Simulation summary

The reaction Ge-S + H2 → Ge-H + H-S of one molecule with one Ge-S bond in GeS2 in non-crystalline form (in the final state of the reaction at Ge in 4-fold S coordination, cleaving a typical 2.26 Å bond to S that linked 2 Ge at an angle of 83°) was studied in r2SCAN+rVV10 (remark: a learned potential made the glass), where its separation between the Ge under attack and the departing S equals 3.56 Å, its internuclear distance r between the target germanium and the molecule's hydrogen atom that attacks it equals 1.52 Å, its distance between the molecule's attacking and transferred hydrogen atoms equals 2.14 Å and its S(leaving)–H(transferred) distance equals 1.35 Å.